Calculated properties

Compound  Symmetry  System  Theory  Remark  Result
TaN  P-6m2  interstitial Mo  r2SCAN meta-GGA  -  Mo Bader charge 0.45 e; local magnetic moment on Mo 0.0 μ_B; V_rel 29.0 Å³; shortest Mo-N interatomic distance 2.00 Å; shortest Mo-Ta interatomic distance 2.23 Å
clean TiN(100) surface  -  reaction Ru(dmbd)(CO)3 → Ru(CO)3* + dmbd* (Ru(dmbd)(CO)3 = tricarbonyl(2,3-dimethylbutadiene)ruthenium) at a full inhibitor layer of butanal (bound by butanal → C4H7O* + ½ H2; 5.6 per nm²), less one molecule per cell,, at a gas pressure of 10 Pa, in a 1.78 nm² simulation cell  transition-state theory on r²SCAN+rVV10  not checked against measurements; from a constrained structure, not a true saddle; its electronic state is in doubt; the inhibitors move aside, over an unknown barrier; with estimated vibrations  log10 of the first-order pre-exponential factor for reaction of the adsorbed species in s⁻¹ at 250 °C 11.1; log10 of the forward rate constant from the adsorbed state (s⁻¹) at 250 °C -28.6
the 180° domain wall on (010) in polar orthorhombic (Pca21) ZrO2  -  with the tetragonal pattern reversed and the polar layers in register, which is locally Pbca, strained across the polar axis by 0% along a and +3% along b  DFT (PBEsol)  not checked against measurements  γ_DW 8.3 mJ/m²; barrier to translate the whole wall by one step with each O remaining in its original cation tetrahedron 446.2 mJ/m²; cross-wall polarization change (O staying in its cation tetrahedron) 99.2 μC/cm²
gas-phase reaction AlF2Cl → AlF2 + Cl  -  -  ωB97M-V//PBE0-D3(BJ)  not checked against measurements  bond dissociation enthalpy at 298 K 491.7 kJ mol⁻¹; Δ_rG (298 K, 1 bar) 452 kJ mol⁻¹; Δ_rG (500 K, 1 bar) 426 kJ mol⁻¹; Δ_rG (700 K, 1 bar) 399 kJ mol⁻¹
amorphous Ga-Zn oxide (Ga:Zn = 1:5)  -  O atom (bonded to 1 Ga and 2 Zn; 3.18 Å from the defect) at an O vacancy (charge 0; the missing O was bonded to 1 Ga and 3 Zn; nearest metals Zn at 1.3 Å, Zn at 1.6 Å, Zn at 1.8 Å, Ga at 2.3 Å and Zn at 3.3 Å)  r2SCAN meta-GGA  such values missed their lab check; a learned potential made the glass  ¹⁷O quadrupolar coupling constant C_Q 5.43 MHz; EFG tensor asymmetry 0.39
isolated neutral F–I atom pair  -  best candidate found for the electronic ground state  scalar-relativistic r²SCAN  -  highest occupied molecular orbital (HOMO) energy at r = 0.2 Å -2.58 eV; highest occupied molecular orbital (HOMO) energy at r = 0.25 Å -2.83 eV; highest occupied molecular orbital (HOMO) energy at r = 0.3 Å -3.44 eV; highest occupied molecular orbital (HOMO) energy at r = 0.35 Å -4.42 eV; highest occupied molecular orbital (HOMO) energy at r = 0.4 Å -4.69 eV; highest occupied molecular orbital (HOMO) energy at r = 0.45 Å -4.39 eV
initially bare Mo(100), after adsorbing 1.3 F per nm²  -  0.79 nm² cell  r²SCAN+rVV10  a rebuilt layer, which a real surface needn't reach; r2SCAN+rVV10's magnetism here may be an artefact  mean net atomic charge (Bader) before modification, surface Mo that gains 1 added F neighbors -0.10 e; q_Mo from Bader analysis, averaged over surface Mo with 1 bonded added F, after modification 0.27 e; initial mean bond distance to back-bonded Mo neighbours, intact bonds, for surface Mo that takes up 1 added F 2.692 Å; mean d(Mo–Mo) of intact back bonds, post-modification, surface Mo with 1 added F 2.736 Å
the gas-phase reaction Hf(NMe2)3(dmae) → Hf(NMe2)3 + dmae  -  dmae: 2-dimethylaminoethoxo  r²SCAN-D4//PBE0-D3(BJ)  not checked against measurements  bond dissociation enthalpy at 298 K 486.5 kJ mol⁻¹
free-standing brookite TiO₂(100) slab with 10 cation layers  -  indexed with a = 9.2 Å, b = 5.4 Å, c = 5.1 Å, no adsorbates  r²SCAN+rVV10  the same calculation in HSE06 missed its lab check; the k-mesh can miss a band edge  mean bulk-based ionization potential (IP) of the top and bottom surfaces 7.98 eV
an isolated pair of neutral Kr and Sr atoms  -  lowest electronic state found, relative to the separate atoms  scalar-relativistic Hartree-Fock  not checked against measurements  pair interaction energy at an interatomic distance of 0.3 Å 8709.8 eV; pair interaction energy at an interatomic distance of 0.35 Å 5881.0 eV; pair interaction energy at an interatomic distance of 0.4 Å 4076.3 eV; pair interaction energy at an interatomic distance of 0.45 Å 2949.6 eV; pair interaction energy at an interatomic distance of 0.5 Å 2205.8 eV; pair interaction energy at an interatomic distance of 0.6 Å 1185.0 eV
amorphous SiCN:H dielectric whose H atomic fraction is 39% (represented by Si₃₆N₂₂C₂₈H₅₄)  -  one Cl2 molecule, site of lowest insertion energy in one supercell, nearest atom of the unperturbed glass 2.69 Å from its center, tightest contact Cl–H 2.37 Å  r²SCAN+rVV10  not checked against measurements; the glass is a bond-switching model; for the intact gas, which may also react with the glass  solution energy (relative to the free gas, negative if bound) -0.38 eV; change in zero-point energy on dissolution 0.02 eV
ZnInGaO₄  R3m, #160  Re_Zn defect  HSE06 hybrid DFT  -  zero-phonon energy for electron capture at a centre of charge +4 2.08 eV; structural relaxation energy after a defect of charge +4 captures an electron 0.94 eV; average phonon energy for electron capture in charge state +4 84 meV; lower bound on the Huang–Rhys factor S for electron capture in charge state +4 11.3; classical energy barrier to non-radiative electron capture by the defect in charge state +4 0.34 eV; PL peak position for radiative electron capture by the +4 charge state 1.14 eV